DFT results

With r²SCAN+rVV10//rev-vdW-DF2, we obtain for Rh(CH2CHCH2)3 adsorbed on Rh(111) precovered with 3.2 CH2CHCH2 per nm² (1.57 nm² cell) (remark: the same calculation in rev-vdW-DF2 missed its lab check on clean surfaces; it may split as it lands; the slab's lower magnetic state isn't used; it binds differently on the clean surface) a change in adsorption energy relative to the clean surface (positive = weaker binding) of 1.10 eV.
With RPBE//rev-vdW-DF2, we obtain for H₂(ad) on a Ru(0001) slab preloaded with 1.9 acac ligands per nm² (1.59 nm² cell, acac: acetylacetonate) (remark: the same calculation in rev-vdW-DF2 missed its lab check on clean surfaces; an adsorbed state may be short-lived; it may split as it lands; the clean surface's cell may differ in width) a change in adsorption energy relative to the clean surface (positive = weaker binding) of 0.12 eV.